Mo(110)-(2×1) with 0.5 ML of O in threefold hollow sites, N atom (bonded to H, C and N; donating an H bond to O) of intact adsorbed 1,2,4-triazole, 0.89 nm⁻² coverage | RPBE ΔSCF on r2SCAN+rVV10 geometries (remark: its lab check passed, but had no case like this) | core-level N 1s binding energy (from the Fermi level, calibrated to one measured line) 401.06 eV
gaseous imidazole, N atom (bonded to 2 C), free gas-phase molecule | r2SCAN ΔSCF on r2SCAN+rVV10 geometries | core-level N 1s binding energy (from the vacuum level, calibrated to one measured line) 404.33 eV | core-level N 1s binding-energy shift (relative to N bonded to 3 H in gaseous NH3) -1.19 eV | initial-state part of the N 1s shift (relative to N bonded to 3 H in gaseous NH3) 0.07 eV | final-state (screening) part of the N 1s shift (relative to N bonded to 3 H in gaseous NH3) -1.26 eV
(111)-oriented CoSi2 with a bare surface ending in the atomic planes Si, Co, Si, N atom (bonded to 2 Si and 2 Co of the surface) of reacted NF3 (split into N (on Co and Si) and 3 × F (on Si)), 0.91 nm⁻² coverage | RPBE ΔSCF on r2SCAN+rVV10 geometries (remark: its lab check passed, but had no case like this; other products may be lower) | core-level N 1s binding energy (from the Fermi level, calibrated to one measured line) 396.86 eV
Ir(111)-(2×2) with 0.25 ML of O in fcc sites, N atom (bonded to 2 C and Zr; one of 2 alike) of intact adsorbed Zr(NMe2)4, 0.98 nm⁻² coverage | PBEsol ΔSCF on r2SCAN+rVV10 geometries (remark: its lab check passed, but had no case like this) | core-level N 1s binding energy (from the Fermi level, calibrated to one measured line) 397.55 eV
bare Cu(111), N atom (bonded to 2 H and N, and to Cu of the surface) of intact adsorbed Me2NNH2, coverage 1.14 per nm² | r2SCAN ΔSCF on r2SCAN+rVV10 geometries (remark: its lab check passed, but had no case like this) | core-level N 1s binding energy (from the Fermi level, calibrated to one measured line) 400.78 eV
gaseous trihydrido(trimethylamine)aluminium (AlH3(NMe3)), N atom (bonded to 3 C and Al), free gas-phase molecule | PBEsol ΔSCF on r2SCAN+rVV10 geometries (remark: its lab check passed, but lacked some of these elements) | core-level N 1s binding energy (from the vacuum level, calibrated to one measured line) 406.71 eV | core-level N 1s binding-energy shift (relative to N bonded to 3 H in gaseous NH3) 1.19 eV
clean β-Si3N4(0001) surface, surface N atom (bonded to 2 Si, and to Zr of the adsorbate; 0.3 Å below the adsorbate-free surface's top heavy atom; one of 3 alike) beside intact adsorbed ZrCl4, 0.67 nm⁻² coverage | PBEsol ΔSCF on r2SCAN+rVV10 geometries (remark: its lab check passed, but had no case like this; the surface is metastable, as it has a lower form) | core-level N 1s binding energy (from the vacuum level of the adsorbate-free surface, calibrated to one measured line) 402.47 eV | core-level N 1s binding-energy shift (relative to the substrate's own line) -0.35 eV
clean (110) surface of RuAl, N atom (in N2; bonded to N) of reacted N2O (split into N2 (on Ru) and O (on Al and Ru)), 1.00 nm⁻² coverage | RPBE ΔSCF on r2SCAN+rVV10 geometries (remark: its lab check passed, but had no case like this; other products may be lower) | core-level N 1s binding energy (from the Fermi level, calibrated to one measured line) 398.48 eV
hydroxylated m-HfO2(-111) slab with 2.3 singly coordinated and 2.3 bridge-bonded OH groups per nm² of surface, N atom (bonded to 2 C and Hf; one of 2 alike) of intact adsorbed Hf(NMe2)4, 0.76 nm⁻² coverage | HSE06 ΔSCF on r2SCAN+rVV10 geometries (remark: its lab check passed, but had no case like this; at best metastable, as a reacted form is lower) | core-level N 1s binding energy (from the vacuum level of the adsorbate-free surface, calibrated to one measured line) 402.64 eV
clean (0001) surface of ruthenium, N atom (bonded to O, and to 3 Ru of the surface) of intact adsorbed NO, 0.99 nm⁻² coverage | RPBE ΔSCF on r2SCAN+rVV10 geometries | core-level N 1s binding energy (from the Fermi level, calibrated to one measured line) 399.81 eV
non-crystalline HfO2 confined between the (001) faces of two TiN electrodes, N atom (bonded to 6 Ti at 1.97 to 2.46 Å; 2.1 Å from the defect's centre; 4.0 Å into the electrode from the electrode's outer plane) at interstitial O (3.2 Å into the electrode from the electrode's outer plane) in a stack | r2SCAN ΔSCF (remark: atoms' shifts narrowly missed their lab check; one small model of the interface; the stack has a lower, rebuilt form) | core-level N 1s binding energy (from the Fermi level, calibrated to one measured line) 396.37 eV | core-level N 1s binding-energy shift (relative to the mean line inside the electrode without the defect) -0.76 eV
α-cristobalite SiO2(101) with 4.9 single silanols per nm², N atom (in a molecule with no bond to the surface; bonded to 2 C; accepting an H bond from O) of intact adsorbed pyridine, coverage 0.61 per nm² | r2SCAN ΔSCF on r2SCAN+rVV10 geometries (remark: its lab check passed, but had no case like this) | core-level N 1s binding energy (from the vacuum level of the adsorbate-free surface, calibrated to one measured line) 405.05 eV
AlN(0001) with its top Al layer fully capped by NH2 and NH3 in a 3:1 ratio, surface N atom (bonded to 3 H and Al; donating an H bond to Br, donating 2 H bonds to N; 0.1 Å below the adsorbate-free surface's top heavy atom) beside reacted HBr (split into Br (with no bond to the surface) and H (on N)), 1.00 nm⁻² coverage | r2SCAN ΔSCF on r2SCAN+rVV10 geometries (remark: its lab check passed, but had no case like this; the slab has an unscreened polarization field; the slab's own field lowers the top's lines by roughly 0.55 eV against the substrate's; other products may be lower) | core-level N 1s binding energy (from the vacuum level of the adsorbate-free surface, calibrated to one measured line) 402.98 eV | core-level N 1s binding-energy shift (relative to the substrate's own line) 2.28 eV | initial-state part of the N 1s shift (relative to the substrate's own line) 1.24 eV
clean (100) surface of TiN, surface N atom (bonded to 5 Ti, and to Hf of the adsorbate; 0.2 Å above the adsorbate-free surface's top heavy atom) beside intact adsorbed HfI4, 0.86 nm⁻² coverage | r2SCAN ΔSCF on r2SCAN+rVV10 geometries (remark: its lab check passed, but had no case like this) | core-level N 1s binding energy (from the Fermi level, calibrated to one measured line) 397.66 eV | core-level N 1s binding-energy shift (relative to the substrate's own line) 0.44 eV | initial-state part of the N 1s shift (relative to the substrate's own line) 0.39 eV | final-state (screening) part of the N 1s shift (relative to the substrate's own line) 0.05 eV
bare (010) surface of NiSi (space group Pnma, b < a and b < c), N atom (bonded to 2 H and C) of intact adsorbed aniline, 0.89 nm⁻² coverage | r2SCAN ΔSCF on r2SCAN+rVV10 geometries (remark: its lab check passed, but had no case like this; the thin slab distorts; the surface is metastable, as it has a lower form) | core-level N 1s binding energy (from the Fermi level, calibrated to one measured line) 400.02 eV
clean amorphous InGaZnO4 surface, N atom (in C2H6N; bonded to 2 C, and to Ga of the surface) of reacted Ti(NMe2)4 (split into C6H18N3Ti (on O and Zn) and C2H6N (on Ga)), 0.86 nm⁻² coverage | HSE06 ΔSCF on r2SCAN+rVV10 geometries (remark: its lab check passed, but had no case like this; one small patch, and a learned potential made the glass; other products may be lower) | core-level N 1s binding energy (from the vacuum level of the adsorbate-free surface, calibrated to one measured line) 403.76 eV
(2×1)-reconstructed Si(100) surface with each dimer atom capped by one H, N atom (in C6H19AlN3; bonded to H, 2 C and Al) of reacted Al(NMe2)3 (turned into C6H19AlN3 (with H from the slab, on Si)), 0.85 nm⁻² coverage | HSE06 ΔSCF on r2SCAN+rVV10 geometries (remark: its lab check passed, but had no case like this; other products may be lower) | core-level N 1s binding energy (from the vacuum level of the adsorbate-free surface, calibrated to one measured line) 405.58 eV
nitrided Si(001)/SiO2 stack, N atom (bonded to 3 Si at 1.75 to 1.78 Å; 3.4 Å from the defect's centre; 2.1 Å into the amorphous SiO2 from the interface) at a Si dangling bond (backed by three Si, a centre of the Pb family) (charge 0; spin moment 1 μB; 1.0 Å into the Si from the interface) in a stack | HSE06 ΔSCF (remark: atoms' shifts narrowly missed their lab check; one small model of the interface; the mean of any spin-split line) | core-level N 1s binding energy (from the valence band maximum of Si, calibrated to one measured line) 397.78 eV
clean α-Al2O3(0001), N atom (bonded to 2 C and Zr) of intact adsorbed Zr(NMe2)4, 0.73 nm⁻² coverage | PBEsol ΔSCF on r2SCAN+rVV10 geometries (remark: its lab check passed, but had no case like this) | core-level N 1s binding energy (from the vacuum level of the adsorbate-free surface, calibrated to one measured line) 402.99 eV
gaseous (tert-butylimido)tris(ethylmethylamido)tantalum (Ta(NtBu)(NEtMe)3), N atom (bonded to 2 C and Ta; one of 3 alike), isolated molecule | PBEsol ΔSCF on r2SCAN+rVV10 geometries (remark: its lab check passed, but lacked some of these elements) | core-level N 1s binding energy (from the vacuum level, calibrated to one measured line) 403.15 eV | core-level N 1s binding-energy shift (relative to N bonded to 3 H in gaseous NH3) -2.37 eV
amorphous SiO2 between TiN(001) electrodes with 1.7 more O per nm², N atom (bonded to 6 Ti at 2.01 to 2.13 Å; 3.0 Å from the defect's centre; 4.2 Å into the electrode from the electrode's outer plane) at an N vacancy (4.2 Å into the electrode from the electrode's outer plane) in a stack | PBEsol ΔSCF on r2SCAN geometries (remark: atoms' shifts narrowly missed their lab check; one small model of the interface) | core-level N 1s binding energy (from the Fermi level, calibrated to one measured line) 397.62 eV | core-level N 1s binding-energy shift (relative to the mean line inside the electrode without the defect) 0.18 eV | initial-state part of the N 1s shift (relative to the mean line inside the electrode without the defect) 0.14 eV | final-state (screening) part of the N 1s shift (relative to the mean line inside the electrode without the defect) 0.04 eV
a-SiO2 on a-InGaZnO4 (model 2), added N atom (bonded to 1 H at 1.01 Å and 2 Si at 1.69 to 1.70 Å; 5.9 Å into the amorphous SiO2 from the interface) at an O vacancy with added NH (charge 0; 6.3 Å into the amorphous SiO2 from the interface) in a stack | r2SCAN ΔSCF on HSE06 geometries (remark: atoms' shifts narrowly missed their lab check; one small model of the interface) | core-level N 1s binding energy (from the valence band maximum of amorphous InGaZnO4, calibrated to one measured line) 396.46 eV
gaseous di-sec-butylamine (HNsBu2), N atom (bonded to H and 2 C), free gas-phase molecule | r2SCAN ΔSCF on r2SCAN+rVV10 geometries | core-level N 1s binding energy (from the vacuum level, calibrated to one measured line) 403.98 eV | core-level N 1s binding-energy shift (relative to N bonded to 3 H in gaseous NH3) -1.54 eV | initial-state part of the N 1s shift (relative to N bonded to 3 H in gaseous NH3) -0.05 eV | final-state (screening) part of the N 1s shift (relative to N bonded to 3 H in gaseous NH3) -1.49 eV
bare GaN(10-10), surface N atom (bonded to 3 Ga, and to C of the adsorbate; 0.1 Å above the adsorbate-free surface's top heavy atom) beside reacted InMe3 (split into CH3In (on Ga and N), CH3 (on N) and CH3 (on Ga)), coverage 1.01 per nm² | r2SCAN ΔSCF on r2SCAN+rVV10 geometries (remark: its lab check passed, but had no case like this; other products may be lower) | core-level N 1s binding energy (from the vacuum level of the adsorbate-free surface, calibrated to one measured line) 402.76 eV | core-level N 1s binding-energy shift (relative to the substrate's own line) 0.97 eV | initial-state part of the N 1s shift (relative to the substrate's own line) 0.58 eV | final-state (screening) part of the N 1s shift (relative to the substrate's own line) 0.39 eV